Simulation summary

With DD-PBE0, we obtain for an O vacancy in amorphous InGaZnO4 of low density (4.75 g/cm³) (168-atom sample no. 2, Fermi level at the conduction band minimum, against ½O2) (remark: a learned potential made the glass; not checked against measurements; the highest saddle's energy is only estimated) a ΔE$_f$(min) + ΔE$_m$(long-range) for charge state +2 of 6.17 eV.
With HISS, we obtain for an O vacancy in amorphous Ga-Zn oxide (Ga:Zn = 1:2) (156-atom sample no. 3, Fermi level at the conduction band minimum, against ½O2) (remark: a learned potential made the glass; not checked against measurements; corrected for the glass's own relaxation) a ΔE$_f$(min) + ΔE$_m$(long-range) for charge state +2 of 5.47 eV.
With DD-PBE0, we obtain for interstitial H in a non-crystalline In-Ga-Zn mixed oxide (In:Ga:Zn = 4:1:1 by moles of metal) (174-atom sample no. 1, Fermi level at the conduction band minimum, against ½H2) (remark: a learned potential made the glass; the activation energy is too high, to judge by measurements) a ΔE$_f$(min) + ΔE$_m$(long-range) for charge state +1 of 0.34 eV.
With HSE06 (relaxed in HSE06), we obtain for interstitial hydrogen in amorphous indium zinc oxide (In:Zn = 2:1) (168-atom sample no. 4, Fermi level at the conduction band minimum, against ½H2) (remark: a learned potential made the glass; the activation energy is too high, to judge by measurements) a ΔE$_f$(min) + ΔE$_m$(long-range) for charge state +1 of -0.20 eV.
With r²SCAN, we obtain for missing oxygen atom in amorphous In-Zn oxide with an In-to-Zn atomic ratio of 1:2 (156-atom sample no. 7, Fermi level at the conduction band minimum, against ½O2) (remark: a learned potential made the glass; not checked against measurements) a ΔE$_f$(min) + ΔE$_m$(long-range) for charge state +2 of 2.40 eV.
Calculations on missing oxygen atom in amorphous In-Ga oxide with an In-to-Ga atomic ratio of 3:1 (180-atom sample no. 4, Fermi level at the conduction band minimum, against ½O2) with DD-PBE0 (remark: a learned potential made the glass; not checked against measurements; the highest saddle's energy is only estimated; corrected for the glass's own relaxation; a lower path may be missing) yield a ΔE$_f$(min) + ΔE$_m$(long-range) for charge state +2 of 2.97 eV.
Calculations on an O vacancy in amorphous In-Ga-Zn oxide (In:Ga:Zn = 1:3:6) (154-atom sample no. 7, Fermi level at the conduction band minimum, against ½O2) with DD-PBE0 (remark: a learned potential made the glass; not checked against measurements) yield a ΔE$_f$(min) + ΔE$_m$(long-range) for charge state +2 of 5.66 eV.
Calculations on missing oxygen atom in amorphous In-Ga oxide with an In-to-Ga atomic ratio of 1:2 (180-atom sample no. 1, Fermi level at the conduction band minimum, against ½O2) with r²SCAN (remark: a learned potential made the glass; not checked against measurements; a lower path may be missing) yield a ΔE$_f$(min) + ΔE$_m$(long-range) for charge state +2 of 3.37 eV.
Calculations on an O vacancy in amorphous Ga2O3 (180-atom sample no. 4, Fermi level at the conduction band minimum, against ½O2) with DD-PBE0 (remark: a learned potential made the glass; not checked against measurements; corrected for the glass's own relaxation; a lower path may be missing) yield a ΔE$_f$(min) + ΔE$_m$(long-range) for charge state +2 of 6.26 eV.
Calculations on interstitial hydrogen in amorphous indium zinc oxide (In:Zn = 1:5) (150-atom sample no. 6, Fermi level at the conduction band minimum, against ½H2) with HSE (remark: a learned potential made the glass; the activation energy is too high, to judge by measurements; the highest saddle's energy is only estimated) yield a ΔE$_f$(min) + ΔE$_m$(long-range) for charge state +1 of 0.00 eV.
Calculations on missing oxygen atom in amorphous Ga-Zn oxide with an Ga-to-Zn atomic ratio of 1:1 (mean over samples, Fermi level at the conduction band minimum, against ½O2) with HISS (remark: a learned potential made the glass; not checked against measurements) yield a ΔE$_f$(min) + ΔE$_m$(long-range) for charge state +2 of 6.04 eV.
With DD-PBE0, we obtain for missing oxygen atom in amorphous In-Ga oxide with an In-to-Ga atomic ratio of 1:1 (180-atom sample no. 5, Fermi level at the conduction band minimum, against ½O2) (remark: a learned potential made the glass; not checked against measurements) a ΔE$_f$(min) + ΔE$_m$(long-range) for charge state +2 of 3.87 eV.
Calculations on oxygen vacancy in amorphous In–Ga–Zn–O (In:Ga:Zn = 1:4:1) (174-atom sample no. 7, Fermi level at the conduction band minimum, against ½O2) with HSE06 (relaxed in HSE06) (remark: a learned potential made the glass; not checked against measurements) yield a ΔE$_f$(min) + ΔE$_m$(long-range) for charge state +2 of 4.66 eV.
Calculations on interstitial H in a non-crystalline In-Ga-Zn mixed oxide (In:Ga:Zn = 2:1:1 by moles of metal) (mean over samples, Fermi level at the conduction band minimum, against ½H2) with HSE (remark: a learned potential made the glass; the activation energy is too high, to judge by measurements) yield a ΔE$_f$(min) + ΔE$_m$(long-range) for charge state +1 of 0.11 eV.
Calculations on oxygen vacancy in amorphous In–Ga–Zn–O (In:Ga:Zn = 5:1:6) (mean over samples, Fermi level at the conduction band minimum, against ½O2) with r²SCAN (remark: a learned potential made the glass; not checked against measurements) yield a ΔE$_f$(min) + ΔE$_m$(long-range) for charge state +2 of 2.75 eV.
Calculations on missing oxygen atom in amorphous In-Ga oxide with an In-to-Ga atomic ratio of 2:1 (180-atom sample no. 1, Fermi level at the conduction band minimum, against ½O2) with HSE06 (relaxed in HSE06) (remark: a learned potential made the glass; not checked against measurements) yield a ΔE$_f$(min) + ΔE$_m$(long-range) for charge state +2 of 2.78 eV.
Calculations on oxygen vacancy in amorphous In–Ga–Zn–O (In:Ga:Zn = 1:2:1) (mean over samples, Fermi level at the conduction band minimum, against ½O2) with HSE (remark: a learned potential made the glass; not checked against measurements) yield a ΔE$_f$(min) + ΔE$_m$(long-range) for charge state +2 of 3.95 eV.
With r²SCAN, we obtain for an O vacancy in amorphous In-Ga-Zn oxide (In:Ga:Zn = 2:1:2) (161-atom sample no. 6, Fermi level at the conduction band minimum, against ½O2) (remark: a learned potential made the glass; not checked against measurements; corrected for the glass's own relaxation) a ΔE$_f$(min) + ΔE$_m$(long-range) for charge state +2 of 2.99 eV.
With DD-PBE0, we obtain for an O vacancy in amorphous Ga-Zn oxide (Ga:Zn = 5:1) (174-atom sample no. 1, Fermi level at the conduction band minimum, against ½O2) (remark: a learned potential made the glass; not checked against measurements; corrected for the glass's own relaxation; a lower path may be missing) a ΔE$_f$(min) + ΔE$_m$(long-range) for charge state +2 of 6.37 eV.
Calculations on interstitial H in a non-crystalline In-Ga-Zn mixed oxide (In:Ga:Zn = 2:3:1 by moles of metal) (174-atom sample no. 6, Fermi level at the conduction band minimum, against ½H2) with HSE (remark: a learned potential made the glass; the activation energy is too high, to judge by measurements) yield a ΔE$_f$(min) + ΔE$_m$(long-range) for charge state +1 of 0.46 eV.
Calculations on oxygen vacancy in amorphous In–Ga–Zn–O (In:Ga:Zn = 3:1:1) (168-atom sample no. 6, Fermi level at the conduction band minimum, against ½O2) with DD-PBE0 (remark: a learned potential made the glass; not checked against measurements) yield a ΔE$_f$(min) + ΔE$_m$(long-range) for charge state +2 of 4.05 eV.
With HSE, we obtain for interstitial H in a non-crystalline In-Ga-Zn mixed oxide (In:Ga:Zn = 4:2:3 by moles of metal) (168-atom sample no. 1, Fermi level at the conduction band minimum, against ½H2) (remark: a learned potential made the glass; the activation energy is too high, to judge by measurements; the highest saddle's energy is only estimated) a ΔE$_f$(min) + ΔE$_m$(long-range) for charge state +1 of 0.34 eV.